Task: estimate the r2SCAN on HSE06 geometries result for Cl on the O site next to C on the O site in beta-Ga2O3 (charge 0, spin 1/2, on the O site with 3 Ga at a mean 1.91 Å and the O site with 4 Ga at a mean 2.01 Å, about Cs symmetry, nucleus: Ga with 5 O at 1.91 to 2.09 Å and 1 C at 2.19 Å, 2.19 Å from the atom with the most spin) (remark: this charge is never the stable one; the isotropic part lacks core polarization; in a test radical the isotropic part was over 25% off the all-electron value).
Answer: Fermi contact term for ⁶⁹Ga 333 MHz and ⁶⁹Ga anisotropic hyperfine parameter b (A∥ = a + 2b) 34.0 MHz

Task: estimate the r2SCAN ΔSCF on r2SCAN+rVV10 geometries result for a Si atom (in H8NSi3; bonded to 2 H and N, and to 4 Cu of the surface) of reacted trisilylamine (split into H8NSi3 (on Cu) and H (on Cu)) on pristine Cu(100) (surface coverage 0.99 nm⁻²) (remark: its lab check passed, but had no case like this; other products may be lower).
Answer: EB(Si 2p3/2) (EF = 0, calibrated to one experimental line) 100.40 eV

Q: What does r2SCAN give for an O atom (bonded to 1 In and 3 Zn; 2.20 Å from the defect) at interstitial H (charge +1; as a hydroxyl; nearest metals In at 2.5 Å, Zn at 2.5 Å, Zn at 2.6 Å, Zn at 2.8 Å and Zn at 2.8 Å) in amorphous In-Zn-O with In:Zn = 1:5 (remark: not checked against measurements; a learned potential made the glass; includes a lasting rearrangement of the glass; without the cell's charged background, about 0.2 eV higher per unit of positive charge; with the core hole its sign may differ)?
A: The O 1s XPS binding energy shift (initial-state approximation) referenced to the mean of all O sites in the defect-free film is -0.20 eV and the O 1s binding energy shift in the initial-state approximation, relative to the same atom without the defect is -0.07 eV.

Q: What does ωB97X-D3(BJ) give for the transition state of the gas-phase protolysis IrF6 + H2O2 → Ir(OOH)F5 + HF (quartet path)?
A: The d(H–F) of the forming bond is 0.94 angstrom and the Mayer bond order of the forming H-F bond is 0.92.

Task: estimate the r2SCAN+rVV10 result for ZnO(10-10)-supported Sb_2 (clean surface, wurtzite phase) (best structure from the search, no reaction with the substrate) (remark: this method missed its lab check).
Answer: Eb/n relative to isolated adatoms (positive = attractive) 0.78 eV, ΔE for detaching one adatom to infinite separation on the surface 1.56 eV and per-atom atomisation energy of the adsorbed cluster into gas-phase atoms, leaving the clean slab 2.59 eV

Task: estimate the PBEsol result for Ti single adatom on one-layer WSe2, 3% biaxial stretch (remark: the same calculation in r2SCAN+rVV10 missed its lab check on metal adatoms; a closer site of lower spin may have been missed).
Answer: adatom adsorption energy, E_ads = E(slab+atom) − E(slab) − E(atom) -2.243 eV

Task: estimate the r2SCAN ΔSCF on r2SCAN+rVV10 geometries result for a surface Hf atom (bonded to 3 O and 3 F, and to O of the adsorbate; 2.7 Å below the adsorbate-free surface's top heavy atom) beside intact adsorbed EtOH on HfO2 (amorphous, 6.7 surface F per nm²) (surface coverage 0.84 nm⁻²) (remark: its lab check passed, but had no case like this; one small patch, and a learned potential made the glass; the surface is metastable, as it has a lower form; its calibration, in a metal, may not carry over; a bond of the surface opens; less sure for a transition metal in a compound).
Answer: BE(Hf 4f7/2) relative to E_vac of the surface prior to adsorption (single-line experimental calibration) 22.56 eV

Task: estimate the DD-PBE0 on HSE06 geometries result for Co on the Si site in zinc-blende SiGe (an ordered alloy, charge -2, spin 3/2, about Td symmetry, nucleus: Si with 4 Ge at 2.40 to 2.41 Å, 5.53 Å from the atom with the most spin, mean of 6 alike).
Answer: Voronoi atomic spin population ρ 0.001 electrons

Task: estimate the PBEsol result for the band of the antisymmetric C-H stretch of CH3 bonded to Si (6 modes per cell) at the reacting site before the step O-SiMe3* + WF6 → O-WF5* + SiMe3F (earlier: SiMe3(NMe2) binds at O-H and loses NMe2 as HNMe2) on Q³ α-cristobalite SiO2(101) surface (4.9 SiOH nm⁻²) (cell area 1.6 nm²) (remark: not checked against measurements).
Answer: infrared band strength per cell for out-of-plane polarisation 7.8 km/mol

Q: What does r2SCAN give for an O atom (bonded to 2 In and 1 Zn; to 2 In and 2 Zn without the defect; 2.33 Å from the defect) at an O vacancy holding one H (charge -1; as H on metal; the missing O was bonded to 4 In; nearest metals In at 1.7 Å, In at 1.8 Å, In at 2.2 Å, In at 2.4 Å and Zn at 3.2 Å) in amorphous In-Ga-Zn oxide (In:Ga:Zn = 5:1:3) (remark: not checked against measurements; a learned potential made the glass; it may ionize in a larger cell; metals trap two of the electrons, and in HSE06 such forms are almost never as stable as charge +1; without the cell's charged background, about 0.2 eV higher per unit of positive charge; with the core hole its sign may differ)?
A: The O 1s XPS binding energy shift (initial-state approximation) referenced to the mean of all O sites in the defect-free film is -0.29 eV and the O 1s binding energy shift in the initial-state approximation, relative to the same atom without the defect is -0.29 eV.

Q: What does DD-PBE0 on r2SCAN geometries give for an extra Mo atom in amorphous CaMgSi2O6 (charge +1, Fermi level at mid-gap, mean over cells' lowest sites) (remark: not checked against measurements; a learned potential made the glass)?
A: The E_sol (ref. free Mo atom) is -3.32 eV.

Task: estimate the r2SCAN result for an In atom (bonded to 5 O at 2.10 to 2.22 Å) in amorphous In-Ga-Zn oxide (In:Ga:Zn = 2:3:1) (defect-free, quenched sample 7) (remark: such values missed their lab check, which had only other elements; a learned potential made the glass).
Answer: ¹¹⁵In NMR quadrupolar coupling parameter C_Q 187 MHz and asymmetry parameter η of the electric field gradient tensor 0.81

Task: estimate the TASK on r2SCAN geometries result for scandium-doped R3m InGaZnO4 with a dopant concentration of 1.4×10²¹ cm⁻³ (11.1% of the indium sites) (Ga and Zn ordered into separate layers, periodic impurities in the neutral charge state, lattice vectors from r2SCAN before doping, SOC off) (remark: not checked against measurements).
Answer: conduction-band velocity normalised to the undoped value, after correction for supercell folding, at the energy to which one electron per dopant would fill the band 0.98, unfolded conduction-band spectral weight at the Fermi level expected for one electron per dopant 97 %, Sc contribution to the conduction band at the energy reached by filling it with one electron per dopant 0.8 % and projection of the pristine host conduction band onto the atom the dopant replaces, at the Fermi energy assuming one electron per dopant 2.8 %

Task: estimate the r2SCAN result for near-interface C_O in a-SiO2/a-InGaZnO4 (model 2) (3.4 Å from interface 2 on the amorphous InGaZnO4 side) (remark: one site in one model; one charge is only metastable; the glass itself may hold the carrier; includes a wider rearrangement of the stack; its depth differs with its charge; the same calculation in HSE06 missed its lab check).
Answer: E(+4/-2) − EV, with EV of amorphous InGaZnO4 1.85 eV

Q: What does r2SCAN give for an In atom (bonded to 5 O and 1 H; to 6 O without the defect; 2.22 Å from the defect) at an O vacancy holding two H (charge 0; as two H on metals; the missing O was bonded to 3 In and 1 Zn; nearest metals In at 2.0 Å, Zn at 2.1 Å, In at 2.2 Å, In at 2.3 Å and Zn at 3.6 Å) in amorphous mixed oxide of indium, gallium and zinc in the atomic proportions 2:1:2 (remark: not checked against measurements; a learned potential made the glass; with the core hole its sign may differ)?
A: The In 1s XPS binding energy shift (initial-state approximation) referenced to the mean of all In sites in the defect-free film is -0.02 eV and the In 1s binding energy shift in the initial-state approximation, relative to the same atom without the defect is 0.29 eV.

Q: What does optB86b-vdW on r2SCAN geometries give for vacancy-assisted Bi migration in TaN [P-62m, no. 189] (Ta-site species + V_Ta pair, chemical-potential range cut off by elemental precipitation or spontaneous vacancies, stability against other compounds not imposed) (remark: the same calculation in r2SCAN missed its lab check; may not be converged with the cell's size; diffusion in real samples may be far faster)?
A: The Ea for diffusion, equilibrium cv, Ta-rich is 7.46 eV and the Ea for diffusion, equilibrium cv, N-rich is 4.78 eV.

Task: estimate the PBEsol result for AlAs [F-43m, no. 216] (isotropic in-plane tensile strain, (110) orientation, out-of-plane lattice spacing optimized).
Answer: mean in-plane Cauchy stress at a biaxial strain of 0.8% 1.19 GPa, mean in-plane Cauchy stress at a biaxial strain of 2% 2.87 GPa, mean in-plane Cauchy stress at a biaxial strain of 4% 5.48 GPa, mean in-plane Cauchy stress at a biaxial strain of 6% 7.74 GPa, mean in-plane Cauchy stress at a biaxial strain of 8% 9.64 GPa and mean in-plane Cauchy stress at a biaxial strain of 10% 11.1 GPa

Task: estimate the ωB97X-D3(BJ) result for the bimolecular gas-phase exchange WH3(O)F + AlH3 → WH4(O) + AlH2F.
Answer: reacting W-F bond length in reactant 1 1.87 angstrom, BO_Mayer(W–F) of the reacting bond in reactant 1 0.95, W Hirshfeld charge (first reactant) 0.67 e, internuclear distance of the reacting Al–H bond in the second reactant 1.59 angstrom, Mayer bond order of the reacting Al-H bond in the second reactant 0.95 and Hirshfeld charge on Al in the second reactant 0.49 e

Task: estimate the DD-r2SCAN result for interstitial F next to Mg on the Si site in 4H-SiC (h configuration on the Si sublattice, M(q = -1) = 0 μ_B, M(q = -2) = 1 μ_B, with the q = -1 state metastable) (remark: a lower electronic state was found; one charge is never the lowest (negative U); one vibration describes it poorly; such barriers missed their lab check, and real ones can be far lower).
Answer: classical thermal barrier for electron capture from the 1D configuration-coordinate model, starting charge state -1 2.43 eV

Q: What does r2SCAN+rVV10 give for the etch step (*Ge)GeBr3 + Br(g) → *Ge• + GeBr4(g) (Br• breaking the last Ge-Ge back bond; once the site has reacted with 2 HBr) on mono-H-terminated Ge(100)-(2×1) (one H bonded to each dimer atom) (1.28 nm² surface cell) (remark: not checked against measurements; its electronic state is in doubt; without the halogen atom's spin-orbit coupling)?
A: The energy of reaction from the isolated reactants to the adsorbed products, without desorption is -1.43 eV.

Task: estimate the HSE06-D3(BJ)//r2SCAN+rVV10 with a ωB97M-V cluster correction result for the reaction N-Zr(C5H5)(NMe2)2* + N2H4 → N-Zr(C5H5)(NMe2)(NHNH2)* + HNMe2 (co-reactant's ligand exchange; following N-H* + ZrCp(NMe2)3 → N-Zr(C5H5)(NMe2)2* + HNMe2; the grafted Zr is bonded to one NH of the surface) on β-Si3N4(0001) with NH2 at 6.0 × 10¹⁴ cm⁻² and NH at 6.0 × 10¹⁴ cm⁻² (1.50 nm² supercell) (remark: r2SCAN+rVV10 missed its lab check on barriers).
Answer: Ea (from the adsorbed state) 0.94 eV, energy of the transition state with respect to the infinitely separated reactants 0.44 eV, ΔE‡_rev (adsorbed products → TS) 0.55 eV and overall ΔE‡ including the desorption step (greatest rise from any state to any that follows it) 0.94 eV

Task: estimate the r2SCAN result for Ga on As's site near the interface of Al2O3 on In0.5Ga0.5As(110) (0.7 Å into the In0.5Ga0.5As from interface 1, the upper (110) face of In0.5Ga0.5As against Al2O3, at a site bonded to 1 Al + 2 Ga + 1 In) (remark: one site in one model; one charge is only metastable; includes a wider rearrangement of the stack; the same calculation in HSE06 missed its lab check).
Answer: (+2/+1) charge transition level above the VBM of In0.5Ga0.5As -0.36 eV and (+1/0) charge transition level above the VBM of In0.5Ga0.5As -0.17 eV

Task: estimate the HSE06 result for interstitial F next to Ga on the Zr site in m-ZrO2 (charge -1, spin 1/2, about C1 symmetry, nucleus: O with 3 Zr at 2.05 to 2.11 Å, 4.59 Å from the atom with the most spin) (remark: this charge is never the stable one).
Answer: ¹⁷O Fermi contact term -4.24 MHz, anisotropic ¹⁷O hyperfine coupling constant b (A∥ = a + 2b) -2.90 MHz, eQV_zz/h at the ¹⁷O nucleus -0.81 MHz, ηQ 0.28, Voronoi atomic spin population ρ 0.016 electrons and s-orbital spin population in the atom's PAW sphere 0.001 electrons

Q: What does optB88-vdW//rev-vdW-DF2 give for the reaction CoCp(CO)2* → CoCp(CO)* + CO* on Si-terminated CoSi2(111) precovered with 2.0 (Cp) per nm² (surface cell area 1.49 nm²) (remark: the same calculation in rev-vdW-DF2 missed its lab check on clean surfaces' barriers; the layer rearranges into a higher form than its reference, and a lower one may exist; the search may have missed a lower arrangement of the layer)?
A: The energy barrier for the surface reaction from the adsorbed initial state is 0.60 eV, the apparent activation barrier, referenced to the gas-phase reactant is -0.76 eV and the ΔETS relative to the clean surface (gas-phase reference for both) is -0.32 eV.

Task: estimate the r2SCAN on HSE06 geometries result for an O vacancy next to Ga on the Hf site in HfZrO4 [Pc, no. 7] (polar orthorhombic phase, Hf and Zr in alternate (001) planes, charge -2, spin 1/2, on the O site with 2 Hf and 1 Zr at a mean 2.11 Å, about C1 symmetry, nucleus: O with 2 Zr at 2.10 to 2.15 Å and 1 Hf at 2.14 Å, 4.08 Å from the atom with the most spin).
Answer: eQV_zz/h at the ¹⁷O nucleus -1.23 MHz and Voronoi atomic spin population ρ 0.015 electrons

Q: What does r2SCAN give for Mn interstitial migration in W [Pm-3n, no. 223]?
A: The Bader charge of Mn in the lowest-energy configuration is -0.49 e, the magnetic moment of Mn in the lowest-energy state is 0 μ_B, the ground-state relaxation volume is 15.5 Å^3 and the shortest Mn-W distance in the lowest-energy state is 2.22 angstrom.

Q: What does HSE06 on r2SCAN geometries give for an O atom (bonded to 1 In and 3 Zn at 1.92 to 2.14 Å) in amorphous mixed oxide of indium, gallium and zinc in the atomic proportions 5:1:6 (quenched sample no. 7, free of defects) (remark: such values missed their lab check; a learned potential made the glass; the sign means little, as η is near 1)?
A: The electric quadrupole coupling constant C_Q of the O-17 nucleus is 2.02 MHz.

Task: estimate the rev-vdW-DF2 result for an ordered monolayer of the carboxylic acid C7HF5O2 (R-COOH → RCOO* + H*, R = pentafluorophenyl, H* on a surface anion) on bare (111)-oriented Cu2O surface (surface density 2.15 molecules per nm², 2 in each cell) (remark: a non-stoichiometric surface may be more stable; protons moved, so the layer isn't quite the equation's product; includes a rearrangement of the surface).
Answer: average number of bonds anchoring the adsorbate to the surface 1 per molecule and bond length ⟨r(O_mol–Cu_surf)⟩ 1.85 angstrom

Q: What does r2SCAN+rVV10//rev-vdW-DF2 give for Ni(CH2CHCH2)Cp adsorbed on Al-terminated Ni2Al3(10-11) (remark: the same calculation in rev-vdW-DF2 missed its lab check on binding energies)?
A: The ΔG of adsorption at 200 °C and a pressure of 10 Pa, harmonic adsorbate model is 0.03 eV, the ΔG of adsorption at 300 °C and a pressure of 10 Pa, harmonic adsorbate model is 0.31 eV and the ΔG of adsorption at 400 °C and a pressure of 10 Pa, harmonic adsorbate model is 0.58 eV.

Q: What does PBEsol give for a single Mn adatom at a B step (with a triangular microfacet) of Re(0001)?
A: The step-foot site energy referenced to the terrace is -0.618 eV.

Q: What does r2SCAN-D4/SMD//B3LYP-D4 give for OH⁻-mediated Si–O bond scission in the SiO2 model cluster SiF3-OSi(OH)3 in water (no extra explicit waters, [etchant] = 1 mol/L, by an associative mechanism) (remark: this method missed its lab check; the change with temperature is unreliable; with so few waters the barrier may be far off)?
A: The log10 of the per-bond transition state theory rate in s⁻¹ at 80 °C in 1 M etchant is 0.7.

Q: What does PBEsol give for wurtzite-type AlN with zinc substituted on 25% and germanium on 25% of the cation sites (zero stress, single Al24Zn12Ge12N48 SQS, lowest-energy unconstrained switching path found, 48 f.u. reversed) (remark: not checked against measurements)?
A: The polarisation switching barrier is 99.2 meV per formula unit.